Calculated properties

| Crystal | Space group | Case | Method | Largest atomic spin magnetic moment [μB] |
|---|---|---|---|---|
| RbCuMnS$_2$ | I-4m2 | -4.5% biaxial strain in the (001) plane, other dimensions held | GGA-PBEsol | 3.934 |